Relaxed structures from a DFT study of Mn substituting for Si at the (211) twin boundary in C11b MoSi2

They can include metastable forms and reference structures, such as a clean host or a free molecule. Learned potentials proposed many of the starting structures, and made any amorphous part.

A periodic cell (MnMo54Si107, net moment 4.6 μB), relaxed in r2SCAN with the first 27 atoms held:
162
Lattice="9.3072 3.9741 0 -2.8638 7.9482 0 0 0 25.7905" pbc="T T T"
Si 2.416 1.408 0
Mo 4.375 2.888 0
Si -0.39 4.099 0
Si 6.769 4.099 0
Si 4.564 5.382 0
Mo -0.637 6.862 0
Mo 6.523 6.862 0
Si 1.757 8.073 0
Si 6.712 9.357 0
Si 1.405 5.664 1.226
Si 8.564 5.664 1.226
Si 3.553 9.638 1.226
Mo 1.447 3.079 1.564
Mo 3.594 7.053 1.564
Mo 5.742 11.027 1.564
Si 3.587 4.451 1.991
Si -1.425 8.425 1.991
Si 5.735 8.425 1.991
Si 3.587 4.451 23.8
Si -1.425 8.425 23.8
Si 5.735 8.425 23.8
Mo 1.447 3.079 24.226
Mo 3.594 7.053 24.226
Mo 5.742 11.027 24.226
Si 1.405 5.664 24.564
Si 8.564 5.664 24.564
Si 3.553 9.638 24.564
Si 3.614 1.919 2.447
Si 5.761 5.893 2.449
Si -1.399 5.893 2.45
Mo 5.719 3.321 2.937
Mo 0.708 7.295 2.935
Mo 7.866 7.295 2.938
Si 0.692 4.714 3.426
Si 7.853 4.713 3.426
Si 2.839 8.688 3.426
Si 0.722 2.184 3.848
Si 2.87 6.157 3.849
Si 5.02 10.132 3.85
Mo 2.865 3.581 4.321
Mo -2.15 7.552 4.32
Mo 5.011 7.552 4.322
Si 5.004 4.989 4.83
Si -0.005 8.967 4.821
Si 7.148 8.968 4.836
Si 5.018 2.449 5.252
Si 0.006 6.42 5.251
Si 7.163 6.421 5.252
Mo -0.004 3.845 5.746
Mo 7.156 3.84 5.74
Mo 2.151 7.815 5.745
Si -0.006 1.268 6.213
Si 2.139 5.239 6.223
Si 4.295 9.214 6.215
Si 2.144 2.7 6.684
Si 4.287 6.676 6.679
Si 6.457 10.658 6.717
Mo 4.29 4.102 7.137
Mo -0.703 8.096 7.08
Mo 6.426 8.064 7.13
Si 6.427 5.494 7.639
Si 1.423 9.472 7.636
Si -0.734 5.475 7.657
Si -0.716 2.942 8.076
Si 6.444 2.948 8.066
Si 1.395 6.928 8.089
Mo 8.535 4.382 8.54
Mo 1.433 4.34 8.562
Mo 3.574 8.333 8.557
Si 3.555 5.754 9.044
Si 1.416 1.733 9.068
Si 5.735 9.726 9.066
Mn -1.405 7.16 9.437
Si 3.595 3.221 9.466
Si 5.734 7.19 9.463
Mo -1.44 4.543 9.989
Mo 5.72 4.611 9.96
Mo 0.768 8.626 9.97
Si 0.64 6.013 10.449
Si 2.833 9.999 10.439
Si 7.83 6.007 10.452
Si 0.706 3.473 10.912
Si 7.889 3.488 10.894
Si 2.85 7.46 10.902
Mo 2.833 4.864 11.332
Mo 4.971 8.821 11.337
Mo 0.677 0.916 11.384
Si -2.101 6.26 11.624
Si 2.885 2.288 11.667
Si 5.026 6.247 11.662
Si 6.847 7.822 12.834
Si -0.272 2.559 12.919
Si 4.692 3.842 12.86
Mo -0.069 5.042 12.93
Mo 7.076 5.049 12.906
Si 1.875 6.535 12.896
Si -0.321 7.82 12.862
Mo 2.069 9.03 12.904
Si 4.034 10.508 12.888
Si 2.905 2.274 14.126
Si -2.089 6.252 14.115
Si 5.067 6.253 14.124
Mo 0.721 0.885 14.477
Mo 2.869 4.864 14.46
Mo 5.021 8.839 14.454
Si 0.724 3.495 14.891
Si 7.882 3.491 14.882
Si 2.873 7.468 14.879
Si 0.693 6.025 15.341
Si 7.855 6.023 15.342
Si 2.844 9.998 15.334
Mo -1.41 4.626 15.858
Mo 5.75 4.624 15.85
Mo 0.74 8.598 15.851
Si 3.618 3.231 16.318
Si -1.394 7.203 16.321
Si 5.767 7.207 16.317
Si 1.437 1.785 16.747
Si 3.585 5.76 16.739
Si 5.734 9.735 16.74
Mo 1.445 4.365 17.231
Mo 8.601 4.365 17.232
Mo 3.592 8.34 17.226
Si -0.7 2.955 17.725
Si 6.46 2.954 17.722
Si 1.449 6.929 17.724
Si 6.446 5.496 18.149
Si 1.436 9.47 18.149
Si -0.713 5.496 18.151
Mo 4.303 4.1 18.652
Mo -0.708 8.074 18.654
Mo 6.449 8.074 18.653
Si 2.159 2.705 19.11
Si 4.306 6.68 19.108
Si 6.454 10.653 19.11
Si 0.007 1.264 19.576
Si 2.155 5.239 19.577
Si 4.303 9.213 19.575
Mo 0.011 3.844 20.043
Mo 7.169 3.843 20.043
Mo 2.159 7.818 20.042
Si 5.026 2.45 20.538
Si 0.015 6.424 20.539
Si 7.174 6.424 20.538
Si 5.013 4.99 20.963
Si 0.001 8.964 20.964
Si 7.16 8.964 20.963
Mo 2.871 3.579 21.464
Mo -2.141 7.553 21.463
Mo 5.018 7.553 21.463
Si 0.729 2.184 21.944
Si 2.877 6.158 21.944
Si 5.024 10.132 21.944
Si 0.697 4.714 22.367
Si 7.856 4.714 22.366
Si 2.845 8.688 22.366
Mo 5.723 3.321 22.848
Mo 0.712 7.296 22.848
Mo 7.871 7.295 22.848
Si 3.618 1.92 23.347
Si -1.394 5.894 23.347
Si 5.765 5.894 23.347

A slab (MnMo54Si107, net moment 3.2 μB), relaxed in r2SCAN with the first 27 atoms held:
162
Lattice="9.3072 3.9741 0 -2.8638 7.9482 0 0 0 37.88" pbc="T T F"
Si 3.594 4.459 16.245
Si -1.418 8.433 16.245
Si 5.742 8.433 16.245
Mo 1.453 3.088 16.674
Mo 3.601 7.062 16.674
Mo 5.749 11.036 16.674
Si 1.408 5.668 17.004
Si 8.568 5.668 17.004
Si 3.556 9.642 17.004
Si 2.414 1.414 18.241
Mo 4.373 2.893 18.238
Si -0.395 4.103 18.222
Si 6.764 4.103 18.222
Si 4.562 5.388 18.241
Mo -0.639 6.867 18.238
Mo 6.521 6.867 18.238
Si 1.752 8.077 18.222
Si 6.71 9.362 18.241
Si 1.387 5.667 19.472
Si 8.547 5.667 19.472
Si 3.535 9.641 19.472
Mo 1.431 3.083 19.799
Mo 3.579 7.056 19.799
Mo 5.727 11.031 19.799
Si 3.576 4.454 20.228
Si -1.435 8.428 20.228
Si 5.724 8.428 20.228
Si 2.682 2.359 6.5
Si 4.83 6.333 6.5
Si 6.978 10.307 6.5
Mo 0.69 0.852 6.986
Mo 2.837 4.827 6.986
Mo 4.985 8.801 6.986
Si 0.677 3.493 7.382
Si 7.837 3.493 7.382
Si 2.825 7.467 7.382
Si 0.742 5.977 7.827
Si 7.902 5.977 7.827
Si 2.89 9.951 7.827
Mo -1.429 4.636 8.3
Mo 5.73 4.636 8.3
Mo 0.718 8.61 8.3
Si 3.606 3.22 8.678
Si -1.406 7.194 8.678
Si 5.753 7.194 8.678
Si 1.425 1.799 9.207
Si 3.573 5.773 9.207
Si 5.721 9.747 9.207
Mo 1.433 4.366 9.72
Mo 8.592 4.366 9.72
Mo 3.581 8.34 9.72
Si -0.712 2.966 10.15
Si 6.448 2.966 10.15
Si 1.436 6.94 10.15
Si -0.714 5.508 10.584
Si 6.445 5.508 10.584
Si 1.434 9.482 10.584
Mo 4.307 4.11 11.089
Mo -0.704 8.084 11.089
Mo 6.455 8.084 11.089
Si 2.161 2.711 11.557
Si 4.309 6.685 11.557
Si 6.457 10.659 11.556
Si 0.008 1.279 12.024
Si 2.155 5.253 12.024
Si 4.303 9.227 12.024
Mo 0.008 3.852 12.501
Mo 7.167 3.852 12.501
Mo 2.156 7.826 12.501
Si 5.029 2.456 12.981
Si 0.018 6.431 12.981
Si 7.177 6.431 12.981
Si 5.014 4.998 13.4
Si 0.003 8.972 13.4
Si 7.162 8.972 13.4
Mo 2.876 3.588 13.909
Mo -2.136 7.562 13.909
Mo 5.024 7.562 13.909
Si 0.733 2.193 14.389
Si 2.881 6.167 14.389
Si 5.029 10.141 14.389
Si 0.699 4.723 14.807
Si 7.859 4.723 14.807
Si 2.847 8.697 14.807
Mo 5.726 3.331 15.301
Mo 0.715 7.305 15.301
Mo 7.874 7.305 15.301
Si 3.62 1.927 15.789
Si -1.392 5.901 15.788
Si 5.768 5.901 15.788
Si 3.602 1.924 20.688
Si -1.409 5.898 20.686
Si 5.75 5.898 20.686
Mo 5.707 3.325 21.18
Mo 0.696 7.3 21.182
Mo 7.856 7.3 21.181
Si 0.68 4.718 21.667
Si 7.839 4.717 21.665
Si 2.828 8.691 21.667
Si 0.713 2.187 22.086
Si 2.861 6.161 22.087
Si 5.009 10.134 22.085
Mo 2.853 3.582 22.562
Mo -2.158 7.557 22.561
Mo 5.001 7.556 22.561
Si 4.992 4.995 23.072
Si -0.019 8.97 23.076
Si 7.141 8.97 23.072
Si 5.009 2.452 23.491
Si -0.002 6.428 23.492
Si 7.159 6.428 23.488
Mo -0.007 3.85 23.986
Mo 7.15 3.848 23.982
Mo 2.139 7.823 23.986
Si -0.011 1.272 24.457
Si 2.136 5.247 24.461
Si 4.284 9.218 24.457
Si 2.135 2.709 24.929
Si 4.283 6.681 24.927
Si 6.433 10.656 24.926
Mo 4.28 4.104 25.372
Mo -0.733 8.079 25.376
Mo 6.429 8.079 25.37
Si -0.725 5.51 25.864
Si 6.436 5.504 25.851
Si 1.417 9.475 25.868
Si -0.724 2.962 26.327
Si 6.433 2.958 26.322
Si 1.42 6.933 26.335
Mo 1.424 4.369 26.799
Mo 8.578 4.359 26.779
Mo 3.575 8.333 26.794
Si 1.413 1.784 27.294
Si 3.555 5.756 27.299
Si 5.717 9.739 27.292
Si 3.561 3.205 27.732
Si 5.713 7.191 27.727
Si -1.431 7.195 27.769
Mo -1.458 4.617 28.159
Mo 5.707 4.618 28.157
Mo 0.709 8.598 28.153
Si 7.851 6.022 28.672
Si 0.672 6.05 28.728
Si 2.83 9.997 28.671
Si 0.725 3.473 29.186
Si 7.871 3.471 29.181
Si 2.871 7.454 29.189
Mo 0.648 0.934 29.563
Mo 2.862 4.868 29.596
Mo 5.005 8.863 29.575
Si 2.863 2.231 30.076
Si -2.15 6.235 30.087
Si 5.017 6.231 30.053
Si 4.966 3.726 30.474
Si 7.101 7.694 30.474
Mn -0.209 7.753 30.826
Mo -0.049 5.048 30.919
Mo 7.099 5.075 30.904
Mo 2.129 9.065 30.912
Si 1.946 6.552 31.294
Si -0.176 2.577 31.367
Si 4.132 10.536 31.354

A slab (MnMo54Si107, net moment 2.6 μB), relaxed in r2SCAN with the first 27 atoms held:
162
Lattice="9.3072 3.9741 0 -2.8638 7.9482 0 0 0 37.88" pbc="T T F"
Si 3.594 4.459 16.245
Si -1.418 8.433 16.245
Si 5.742 8.433 16.245
Mo 1.453 3.088 16.674
Mo 3.601 7.062 16.674
Mo 5.749 11.036 16.674
Si 1.408 5.668 17.004
Si 8.568 5.668 17.004
Si 3.556 9.642 17.004
Si 2.414 1.414 18.241
Mo 4.373 2.893 18.238
Si -0.395 4.103 18.222
Si 6.764 4.103 18.222
Si 4.562 5.388 18.241
Mo -0.639 6.867 18.238
Mo 6.521 6.867 18.238
Si 1.752 8.077 18.222
Si 6.71 9.362 18.241
Si 1.387 5.667 19.472
Si 8.547 5.667 19.472
Si 3.535 9.641 19.472
Mo 1.431 3.083 19.799
Mo 3.579 7.056 19.799
Mo 5.727 11.031 19.799
Si 3.576 4.454 20.228
Si -1.435 8.428 20.228
Si 5.724 8.428 20.228
Si 2.682 2.358 6.5
Si 4.83 6.332 6.5
Si 6.978 10.307 6.5
Mo 0.69 0.852 6.986
Mo 2.837 4.826 6.986
Mo 4.985 8.8 6.986
Si 0.677 3.493 7.382
Si 7.837 3.493 7.382
Si 2.825 7.467 7.382
Si 0.742 5.977 7.827
Si 7.902 5.977 7.827
Si 2.89 9.951 7.827
Mo -1.429 4.635 8.3
Mo 5.73 4.635 8.3
Mo 0.719 8.609 8.3
Si 3.606 3.22 8.678
Si -1.406 7.194 8.678
Si 5.753 7.194 8.678
Si 1.425 1.798 9.207
Si 3.573 5.772 9.207
Si 5.721 9.747 9.207
Mo 1.433 4.366 9.72
Mo 8.592 4.366 9.72
Mo 3.581 8.34 9.72
Si -0.712 2.965 10.15
Si 6.448 2.966 10.15
Si 1.436 6.94 10.15
Si -0.714 5.508 10.584
Si 6.445 5.508 10.584
Si 1.434 9.482 10.584
Mo 4.307 4.11 11.089
Mo -0.704 8.084 11.089
Mo 6.455 8.084 11.089
Si 2.161 2.71 11.556
Si 4.309 6.684 11.557
Si 6.457 10.659 11.556
Si 0.008 1.279 12.024
Si 2.156 5.253 12.024
Si 4.303 9.227 12.024
Mo 0.008 3.852 12.5
Mo 7.167 3.852 12.501
Mo 2.156 7.826 12.501
Si 5.029 2.456 12.981
Si 0.018 6.43 12.981
Si 7.177 6.43 12.981
Si 5.015 4.998 13.4
Si 0.003 8.972 13.4
Si 7.162 8.972 13.4
Mo 2.876 3.588 13.909
Mo -2.136 7.562 13.909
Mo 5.024 7.562 13.909
Si 0.733 2.193 14.389
Si 2.881 6.167 14.389
Si 5.029 10.141 14.389
Si 0.699 4.723 14.807
Si 7.859 4.723 14.807
Si 2.847 8.697 14.807
Mo 5.726 3.331 15.301
Mo 0.715 7.305 15.301
Mo 7.874 7.305 15.301
Si 3.62 1.927 15.789
Si -1.392 5.901 15.788
Si 5.768 5.901 15.789
Si 3.602 1.924 20.687
Si -1.409 5.898 20.686
Si 5.75 5.897 20.688
Mo 5.708 3.325 21.181
Mo 0.697 7.3 21.18
Mo 7.855 7.299 21.18
Si 0.681 4.717 21.666
Si 7.839 4.717 21.666
Si 2.828 8.692 21.667
Si 0.714 2.186 22.085
Si 2.862 6.161 22.086
Si 5.009 10.134 22.086
Mo 2.854 3.582 22.561
Mo -2.158 7.556 22.56
Mo 5.001 7.556 22.562
Si 4.991 4.994 23.077
Si -0.018 8.971 23.074
Si 7.141 8.969 23.072
Si 5.009 2.453 23.491
Si 0 6.428 23.489
Si 7.159 6.426 23.489
Mo -0.009 3.847 23.981
Mo 7.15 3.847 23.984
Mo 2.14 7.824 23.985
Si -0.009 1.27 24.457
Si 2.137 5.247 24.457
Si 4.284 9.22 24.46
Si 2.138 2.706 24.933
Si 4.282 6.681 24.927
Si 6.432 10.654 24.925
Mo 4.28 4.103 25.378
Mo -0.733 8.077 25.371
Mo 6.43 8.078 25.373
Si -0.722 5.504 25.851
Si 6.433 5.501 25.855
Si 1.421 9.481 25.865
Si -0.72 2.953 26.324
Si 6.429 2.956 26.331
Si 1.418 6.942 26.339
Mo 1.421 4.363 26.775
Mo 8.58 4.355 26.784
Mo 3.578 8.336 26.796
Si 1.43 1.784 27.317
Si 3.561 5.751 27.287
Si 5.712 9.732 27.295
Si -1.44 7.186 27.73
Si 5.713 7.19 27.732
Si 3.537 3.2 27.802
Mo -1.445 4.611 28.16
Mo 5.713 4.613 28.165
Mo 0.706 8.579 28.158
Si 0.696 6.031 28.676
Si 7.842 6.018 28.671
Si 2.809 10.001 28.686
Si 0.744 3.472 29.162
Si 7.88 3.469 29.187
Si 2.878 7.439 29.189
Mo 0.664 0.888 29.569
Mo 2.845 4.919 29.566
Mo 5.002 8.859 29.586
Si 5.025 6.229 30.05
Si -2.135 6.221 30.056
Mn 2.708 2.34 30.529
Si 4.918 3.728 30.508
Si -0.068 7.732 30.489
Si 7.135 7.7 30.481
Mo -0.033 5.075 30.901
Mo 7.109 5.083 30.896
Mo 2.134 9.044 30.926
Si -0.1 2.571 31.339
Si 4.131 10.55 31.348
Si 1.963 6.571 31.375

A slab (MnMo54Si107, net moment 2.4 μB), relaxed in r2SCAN with the first 27 atoms held:
162
Lattice="9.3072 3.9741 0 -2.8638 7.9482 0 0 0 37.88" pbc="T T F"
Si 3.594 4.459 16.245
Si -1.418 8.433 16.245
Si 5.742 8.433 16.245
Mo 1.453 3.088 16.674
Mo 3.601 7.062 16.674
Mo 5.749 11.036 16.674
Si 1.408 5.668 17.004
Si 8.568 5.668 17.004
Si 3.556 9.642 17.004
Si 2.414 1.414 18.241
Mo 4.373 2.893 18.238
Si -0.395 4.103 18.222
Si 6.764 4.103 18.222
Si 4.562 5.388 18.241
Mo -0.639 6.867 18.238
Mo 6.521 6.867 18.238
Si 1.752 8.077 18.222
Si 6.71 9.362 18.241
Si 1.387 5.667 19.472
Si 8.547 5.667 19.472
Si 3.535 9.641 19.472
Mo 1.431 3.083 19.799
Mo 3.579 7.056 19.799
Mo 5.727 11.031 19.799
Si 3.576 4.454 20.228
Si -1.435 8.428 20.228
Si 5.724 8.428 20.228
Si 2.682 2.358 6.5
Si 4.83 6.332 6.5
Si 6.977 10.306 6.5
Mo 0.689 0.852 6.986
Mo 2.837 4.826 6.986
Mo 4.985 8.8 6.986
Si 0.677 3.492 7.382
Si 7.837 3.492 7.382
Si 2.825 7.466 7.382
Si 0.742 5.976 7.827
Si 7.901 5.976 7.827
Si 2.89 9.95 7.827
Mo -1.43 4.635 8.3
Mo 5.73 4.635 8.3
Mo 0.718 8.609 8.3
Si 3.605 3.22 8.678
Si -1.406 7.194 8.678
Si 5.753 7.194 8.678
Si 1.425 1.798 9.207
Si 3.573 5.772 9.207
Si 5.721 9.746 9.207
Mo 1.433 4.365 9.72
Mo 8.592 4.365 9.72
Mo 3.581 8.339 9.72
Si -0.712 2.965 10.15
Si 6.447 2.965 10.15
Si 1.436 6.939 10.15
Si -0.714 5.507 10.583
Si 6.445 5.507 10.583
Si 1.434 9.481 10.583
Mo 4.307 4.109 11.089
Mo -0.704 8.083 11.089
Mo 6.455 8.083 11.089
Si 2.161 2.71 11.556
Si 4.309 6.684 11.556
Si 6.457 10.658 11.556
Si 0.007 1.279 12.024
Si 2.155 5.253 12.024
Si 4.303 9.227 12.024
Mo 0.008 3.852 12.501
Mo 7.167 3.852 12.501
Mo 2.156 7.826 12.501
Si 5.029 2.456 12.981
Si 0.018 6.43 12.981
Si 7.177 6.43 12.981
Si 5.014 4.998 13.4
Si 0.003 8.972 13.4
Si 7.162 8.972 13.399
Mo 2.876 3.588 13.909
Mo -2.136 7.562 13.909
Mo 5.024 7.562 13.909
Si 0.733 2.192 14.389
Si 2.881 6.166 14.389
Si 5.029 10.14 14.389
Si 0.699 4.723 14.807
Si 7.859 4.723 14.807
Si 2.847 8.697 14.807
Mo 5.726 3.33 15.302
Mo 0.715 7.305 15.302
Mo 7.874 7.304 15.301
Si 3.62 1.927 15.788
Si -1.392 5.901 15.788
Si 5.768 5.901 15.788
Si 3.602 1.923 20.686
Si -1.41 5.897 20.686
Si 5.75 5.897 20.685
Mo 5.707 3.324 21.182
Mo 0.696 7.298 21.182
Mo 7.855 7.299 21.181
Si 0.679 4.716 21.666
Si 7.839 4.716 21.665
Si 2.827 8.69 21.668
Si 0.712 2.185 22.085
Si 2.86 6.159 22.086
Si 5.008 10.134 22.084
Mo 2.852 3.581 22.563
Mo -2.159 7.555 22.562
Mo 5 7.555 22.561
Si 4.992 4.993 23.07
Si -0.019 8.966 23.073
Si 7.138 8.968 23.073
Si 5.008 2.452 23.491
Si -0.002 6.427 23.491
Si 7.156 6.426 23.489
Mo -0.012 3.847 23.984
Mo 7.149 3.848 23.984
Mo 2.139 7.821 23.986
Si -0.011 1.268 24.458
Si 2.132 5.245 24.462
Si 4.284 9.216 24.456
Si 2.133 2.703 24.921
Si 4.282 6.677 24.923
Si 6.432 10.654 24.927
Mo 4.279 4.103 25.379
Mo -0.731 8.076 25.376
Mo 6.427 8.077 25.374
Si -0.725 5.502 25.855
Si 6.433 5.505 25.857
Si 1.421 9.474 25.857
Si -0.73 2.958 26.325
Si 6.437 2.958 26.323
Si 1.433 6.93 26.354
Mo 1.413 4.349 26.782
Mo 8.582 4.359 26.79
Mo 3.581 8.338 26.781
Si 1.405 1.78 27.293
Si 3.552 5.747 27.314
Si 5.709 9.737 27.304
Si 3.555 3.21 27.733
Si -1.445 7.185 27.734
Si 5.689 7.192 27.746
Mo -1.455 4.617 28.164
Mo 5.719 4.6 28.162
Mo 0.682 8.593 28.167
Si 0.708 6.018 28.685
Si 7.85 6.02 28.672
Si 2.848 9.973 28.656
Si 0.713 3.459 29.192
Si 7.89 3.481 29.217
Mn 2.887 7.386 29.238
Mo 0.709 0.911 29.577
Mo 2.837 4.838 29.599
Mo 5.021 8.89 29.618
Si 5.015 6.225 30.038
Si 2.873 2.255 30.071
Si -2.134 6.232 30.071
Si 4.96 3.735 30.496
Si -0.06 7.723 30.499
Si 7.107 7.708 30.487
Mo -0.048 5.047 30.907
Mo 7.09 5.091 30.897
Mo 2.14 9.049 30.868
Si -0.191 2.582 31.357
Si 1.883 6.583 31.413
Si 4.09 10.586 31.417
